Calculated properties

Task: estimate the r2SCAN result for Os on the Ga site in CuAu-I ordered InGaAs$_{2}$ (net charge +1 e, In/Ga ordering on alternate (001) planes, unlike the near-random real alloy).
Answer: Bader charge of As (mean over 4 atoms 2.4 Å from the defect's centre) -0.46 e, Bader charge of Ga (one atom 4.1 Å from the defect's centre) 0.66 e, Bader charge of Ga (mean over 3 atoms 4.2 Å from the defect's centre) 0.66 e and Bader charge of In (mean over 8 atoms 4.2 Å from the defect's centre) 0.69 e

Q: What does r2SCAN on r2SCAN+rVV10 geometries give for an As atom (bonded to 3 Pt of the surface) of reacted AsH3 (split into As (on Pt) and 3 × H (on Pt)) on pristine platinum (111) substrate (surface coverage 0.94 nm⁻²) (remark: other products may be lower)?
A: The Bader charge of As (ground state) is 0.53 e, the Bader charge of As (with the core hole, counting its charge) is 0.14 e and the adsorbate's gain of Bader electrons with the core hole (which overstates the charge transfer) is 1.38.

Task: estimate the r2SCAN result for the C-H pair (C$_{As}$–H$_{i}$) in zinc-blende AlAs (F$\bar{4}$3m) (charge state -2).
Answer: Bader charge of As (one atom 4.5 Å from the defect's centre) -1.98 e and Bader charge of As (one atom 4.8 Å from the defect's centre) -1.99 e

Q: What does r2SCAN give for the As-Se pair (As$_{Ga}$–Se$_{As}$) in ZB GaAs (charge state +1)?
A: The Bader charge of As (one atom 1.5 Å from the defect's centre) is 0.18 e, the Bader charge of Ga (mean over 3 atoms 3.1 Å from the defect's centre) is 0.73 e, the Bader charge of As (mean over 3 atoms 3.4 Å from the defect's centre) is -0.50 e, the Bader charge of Ga (mean over 5 atoms 4.3 Å from the defect's centre) is 0.67 e and the Bader charge of As (mean over 3 atoms 4.9 Å from the defect's centre) is -0.65 e.

Task: estimate the r2SCAN on r2SCAN+rVV10 geometries result for an As atom (bonded to 3 H, and to Al of the surface) of intact adsorbed AsH3 on clean AlN(10$\bar{1}$0) (surface coverage 1.08 nm⁻²) (remark: at best metastable, as a reacted form is lower).
Answer: Bader charge of As (ground state) 0.57 e, Bader charge of As (with the core hole, counting its charge) 0.37 e and adsorbate's gain of Bader electrons with the core hole (which overstates the charge transfer) 0.26